Q: What does r2SCAN on HSE06 geometries give for a substitutional Zr impurity at the Hf site complexed with a substitutional Ta impurity at the Hf site in monoclinic HfO2 (charge -1, spin 1, about C1 symmetry, nucleus: Hf with 7 O at 2.06 to 2.24 Å, 4.04 Å from the atom with the most spin) (remark: hardly checked against measurements for such a metal; the isotropic part lacks core polarization)?
A: The isotropic hyperfine coupling constant of ¹⁷⁷Hf is 4.01 MHz and the ¹⁷⁷Hf dipolar HFC A_dip (A∥ = A_iso + 2A_dip) is 0.36 MHz.